Calculated properties

When Co2Te2ClBr in Pmm2 is calculated with HSE06 (remark: doubtful), the DOS within ~0.2 eV of EF is 0.114 states/eV per atom and the spin polarization P close to the Fermi level is 7.12 %.
When Ag4Au4Al in Cm is calculated with PBEsol, the volume per atom is 16.6 Å3/atom.